Computed values

With r2SCAN, we obtain for an O atom (neighbours Ga at 1.84 Å (which has 4 O), Ga at 1.88 Å (3 O), Zn at 1.94 Å (4 O); 2.94 Å from the defect) at an O vacancy (charge 0; the missing O was bonded to 3 Ga; nearest metals Ga at 1.4 Å, Ga at 1.9 Å, Ga at 2.7 Å, Zn at 3.2 Å and Ga at 3.5 Å) in non-crystalline Ga-Zn oxide of metal composition Ga:Zn = 2:1 (remark: such values missed their lab check; a learned potential made the glass) a ¹⁷O quadrupolar coupling constant C_Q of 4.73 MHz and an electric-field-gradient (EFG) asymmetry η of 0.33.

With r2SCAN, we obtain for an O atom (bonded to 4 Zn; 2.89 Å from the defect) at an O vacancy with one H 3.5 Å away (charge -1; as H on metal; the missing O was bonded to 1 In and 3 Zn; the metals nearest to the vacant site are In at 1.6 Å, Zn at 1.9 Å, Zn at 2.6 Å, Zn at 2.6 Å and Zn at 3.0 Å) in amorphous In-Zn oxide (In:Zn = 1:5) (remark: such values missed their lab check; a learned potential made the glass; metals trap two of the electrons, and in HSE06 such forms are almost never as stable as charge +1; includes a lasting rearrangement of the glass) a ¹⁷O quadrupolar coupling constant C_Q of -2.23 MHz and an electric-field-gradient (EFG) asymmetry η of 0.21.